| Crystal | Case | Theory | Remark | avg. per-solute segregation energy (ref. ground-state site in bulk NiSi, negative = attractive) [eV] |
|---|---|---|---|---|
| N at the asymmetric 104° grain boundary (2 -3 5)/(-1 0 -1) in MnP-type NiSi | lowest-energy decoration found, 3.16 solute atoms per nm² | r²SCAN | not checked against measurements; the solute changed the boundary's structure; a lower structure may exist; may depend on the cell's size | -2.40 |